First-principles data

DFT (PBEsol) predicts that Ca2NbO3 (space group C2/m) (remark: doubtful: it relaxed to a cell whose proportions differ from the given one's by over 8%) has a heat of formation of -2.49 eV atom⁻¹.
SevenNet-l3i5 (machine-learned potential) predicts that ZnBiNO (space group P4/nmm) (external pressure of 12 GPa) has a volume per atom of 12.9 Å³ per atom.